First-principles data

According to PBE, RbCuAlN2 (P-4m2) ((001) plane strained biaxially by -0.5%) has a mean density of states in a window of roughly ±0.2 eV centred on EF of 0.493 states/eV per atom, a spin polarisation near the Fermi level of 27.91 %, a largest single-site spin moment (m_max) of 0.292 μB and a strain energy of 0.500 meV per atom. At the PBE+D3(BJ) level, ordered Sn0.5Ge0.5Se2 (P-3m1) shows a mean density of states in a window of roughly ±0.2 eV centred on EF of 0.180 states/eV per atom, a Hill-averaged shear modulus GH of 18.22 GPa, a Young's modulus E in the Hill approximation of 46.86 GPa, a C11 of 105.3 GPa, a C12 of 35.39 GPa and a C13 of 22.35 GPa.